First-principles data

orthorhombic Al5Co4Ir in Cmmm, no. 65, (010) surface plane, thickness t = 10.1 Å | PBEsol | surface energy σ 2.5 J/m^2
tetragonal RhNb8 in I4/mmm, no. 139, (110) surface plane, thickness t = 20.5 Å | PET-MAD-S 1.6 (machine-learned potential) | surface energy σ 2.6 J/m^2